Calculated properties

r2SCAN predicts that monoclinic VLaO4 has a ρ_calc of 5.04 g/cm^3, an energy relative to competing phases of 10 meV per atom and an E_coh of 6.60 eV/atom. r2SCAN predicts that Ti6Na2O13 (No. 12) has a ρ_calc of 3.51 g/cm^3, an energy relative to competing phases of -2 meV per atom and an E_coh of 6.36 eV/atom. r2SCAN predicts that Ta2Ti3C4 (No. 164) has a ρ_calc of 8.98 g/cm^3, an energy relative to competing phases of 10 meV per atom, an E_coh of 7.62 eV/atom and a density of states at the Fermi level of 0.19 per eV per atom. r2SCAN predicts that AlRhSc2 (No. 225) has a ρ_calc of 5.07 g/cm^3, an energy relative to competing phases of 85 meV per atom, an E_coh of 4.98 eV/atom and a density of states at the Fermi level of 0.51 per eV per atom. As measured, Ta2N (P63/mmc) has a cohesive energy of 7.98 eV per atom (atomization enthalpy at 298 K, thermochemical cycle). As measured, Ta2N (hexagonal) has a density of 15.81 g/cm³. r2SCAN predicts that beta-Ta2N has a ρ_calc of 15.68 g/cm^3, an energy relative to competing phases of -107 meV per atom, an E_coh of 7.89 eV/atom and a density of states at the Fermi level of 0.29 per eV per atom. r2SCAN gives SnIn4Co2Zr4 (No. 65) a ρ_calc of 7.84 g/cm^3, an energy relative to competing phases of 36 meV per atom, an E_coh of 4.48 eV/atom and a density of states at the Fermi level of 0.43 per eV per atom. r2SCAN+rVV10 gives Bi2O2S (No. 58) a ρ_calc of 9.09 g/cm^3, an energy relative to competing phases of -45 meV per atom and an E_coh of 3.89 eV/atom. r2SCAN+rVV10 gives BaGe7P12 (No. 148) a ρ_calc of 3.93 g/cm^3, an energy relative to competing phases of -31 meV per atom and an E_coh of 3.89 eV/atom. r2SCAN gives Sn2Fe (No. 180) a ρ_calc of 8.28 g/cm^3, an energy relative to competing phases of 154 meV per atom, an E_coh of 3.57 eV/atom and a density of states at the Fermi level of 0.42 per eV per atom. HSE06 gives hexagonal InErO3 a ρ_calc of 8.02 g/cm^3 and an energy relative to competing phases of 11 meV per atom. r2SCAN gives Ga6Mn5 (No. 12) a ρ_calc of 6.96 g/cm^3, an energy relative to competing phases of 40 meV per atom, an E_coh of 3.20 eV/atom and a density of states at the Fermi level of 0.47 per eV per atom. r2SCAN predicts that Sc2La2O (No. 123) has a ρ_calc of 5.26 g/cm^3, an energy relative to competing phases of 8 meV per atom and a density of states at the Fermi level of 0.64 per eV per atom.